Calculated properties

crystal & space group & theory & result \\
\hline
MgNi2As & Cmcm & r²SCAN & per-atom electron population of the occupied Ni(3d) states 8.9; nickel 3d band centre (filled states only, Fermi level at zero) -1.97 eV; per-atom electron population of the occupied As(4s) states 1.7; arsenic 4s band centre (filled states only, Fermi level at zero) -12.42 eV; per-atom electron population of the occupied As(4p) states 4.1; arsenic 4p band centre (filled states only, Fermi level at zero) -4.99 eV \\
Ti$_2$O(PO$_4$)$_2$·H$_2$O & P2$_1$, #4 & r²SCAN & per-atom electron population of the occupied Ti(3d) states 1.9; Ti 3d-band center vs. VBM (occupied states) -3.43 eV; per-atom electron population of the occupied H(1s) states 0.3; H 1s-band center vs. VBM (occupied states) -7.15 eV; per-atom electron population of the occupied P(3p) states 1.0; P 3p-band center vs. VBM (occupied states) -5.03 eV \\
Sn$_2$AgMgBa & I$\bar{4}$m2, #119 & r²SCAN & per-atom electron population of the occupied Sn(5p) states 3.7; tin 5p band centre (filled states only, Fermi level at zero) -2.12 eV \\
C7H8ClN3O4 & Cc & r2SCAN+rVV10 & per-atom electron population of the occupied N(2p) states 3.1; N 2p-band center vs. VBM (occupied states) -5.59 eV; per-atom electron population of the occupied Cl(3p) states 5.1; Cl 3p-band center vs. VBM (occupied states) -2.79 eV \\